Calculated properties

Rh6PdPt2 in P4_2/mnm; r2SCAN meta-GGA; ΔHf: 0.01 eV atom⁻¹
KGe2N3 in Cmc2_1; r2SCAN meta-GGA; electric field gradient Vzz at K: 1.81 ×10²¹ V/m²; ηQ(K): 0.31; magnitude of the K quadrupole coupling constant: 2.63 MHz; highest NQR transition frequency for K: 1.34 MHz; electric field gradient Vzz at Ge: -7.70 ×10²¹ V/m²; ηQ(Ge): 0.26
PbGe(BO3)2 in R-3; r2SCAN + SOC; spin splitting of the valence band: 0.00 meV; VB spin-splitting coefficient α: 0.00 eV Å; spin splitting of the conduction band: 0.00 meV; spin-splitting strength α in the conduction band: 0.00 eV Å
Zr6Ru5Zn in Immm; r2SCAN meta-GGA; shortest Zr–Ru distance: 2.82 Å; shortest Zr–Zn distance: 2.85 Å
V2WCr in P4/mmm; r2SCAN meta-GGA; reflectance at 450 nm: 58 %; reflectance at 550 nm: 59 %; reflectance at 633 nm: 57 %; reflectance at 650 nm: 57 %
Ca2BiZnO5 in Cmc2_1; r2SCAN meta-GGA; number of 2p electrons per oxygen atom in filled states: 5.2; normalized first moment of the occupied O 2p projected density of states about the VBM: -2.86 eV
TlPF6 in R-3; r2SCAN meta-GGA; average net Bader charge per Tl atom: 0.96 e; average net Bader charge per P atom: 4.00 e; average net Bader charge per F atom: -0.83 e
Tl2PdI2Br2 in Pmm2; r2SCAN+rVV10; ΔHf: -0.60 eV atom⁻¹
stillwellite-type PrSiBO5 in P3_1; r2SCAN meta-GGA; energy spacing of the two uppermost valence bands: 0.40 eV
Sc4In2CN in P-3m1; r2SCAN meta-GGA; average QTAIM atomic volume of Sc: 11.1 Å³; average QTAIM atomic volume of In: 32.5 Å³; average QTAIM atomic volume of C: 17.5 Å³; average QTAIM atomic volume of N: 15.5 Å³
Ni2Rh4Sn2B in I4/mmm; r2SCAN meta-GGA; unscreened Drude plasma energy: 2.57 eV; lowest principal unscreened plasma frequency: 2.36 eV; lowest-energy plasmon: 15.63 eV; negative of the ratio of the real to the imaginary part of the permittivity at 633 nm: 0.25; solar-weighted absorptance of an optically thick sample: 37 %; luminous transmittance T_lum for a 10 nm thin film: 21 %
Ba2Pt4AgIn3 in P-4m2; r2SCAN meta-GGA; Fermi-level density of states: 0.47 per eV per atom
HgMn2SnCl8 in P2/m; r2SCAN+U+rVV10; hole effective mass along [10−1]: 0.75 m0; mh* along b: 1.8 m0; m*h (5° off [101]): 8.3 m0
KMoO3F in P21/m; r2SCAN meta-GGA; shortest Mo–O distance: 1.71 Å; shortest Mo–F distance: 2.09 Å; shortest K–F distance: 2.60 Å
LiCeBrCl4 in C2/m; r2SCAN + SOC; spin splitting of the valence band: 0.00 meV; VB spin-splitting coefficient α: 0.00 eV Å; spin splitting of the conduction band: 0.00 meV; spin-splitting strength α in the conduction band: 0.00 eV Å
Ba2Sr5Ca6 in Pbam; r2SCAN meta-GGA; volume per atom: 54.1 Å³/atom
Cs2Hg2PtBr8 in C2/m; r2SCAN+rVV10; number of 5p electrons per cesium atom in filled states: 6.0; normalized first moment of the occupied Cs 5p projected density of states about the VBM: -7.18 eV; number of 5d electrons per mercury atom in filled states: 9.9; normalized first moment of the occupied Hg 5d projected density of states about the VBM: -6.40 eV; number of 5d electrons per platinum atom in filled states: 8.8; normalized first moment of the occupied Pt 5d projected density of states about the VBM: -1.39 eV
Zr2PdGe2 in C2/m; r2SCAN meta-GGA; C11: 219 GPa; C12: 129 GPa; C13: 96.6 GPa; C22: 208 GPa; C23: 118 GPa; C33: 227 GPa
WCo8 in I4/mmm; r2SCAN meta-GGA; bandgap calculated with spin–orbit coupling (SOC): 0.00 eV
Ba2Pd3CuGe4 in P-4m2; r2SCAN meta-GGA; volume per atom: 20.9 Å³/atom
BaPd2In3 in Cmcm; r2SCAN meta-GGA; resistivity–mean free path product along the worst axis: 21.8 ×10⁻¹⁶ Ω m²
PdAu2Zn7 in P3m1; r2SCAN meta-GGA; reflectance at 450 nm: 68 %; reflectance at 550 nm: 74 %; reflectance at 633 nm: 83 %; reflectance at 650 nm: 85 %
Ba2Au3ZnBi4 in P-4m2; r2SCAN+rVV10; average imaginary part of the interband relative permittivity (800–2500 nm): 24
LaIr3Pd2 in P6/mmm; r2SCAN meta-GGA; electric field gradient Vzz at La: 6.01 ×10²¹ V/m²; ηQ(La): 0.00; magnitude of the La quadrupole coupling constant: 29.9 MHz; highest NQR transition frequency for La: 6.41 MHz; electric field gradient Vzz at Pd: -7.97 ×10²¹ V/m²; ηQ(Pd): 0.00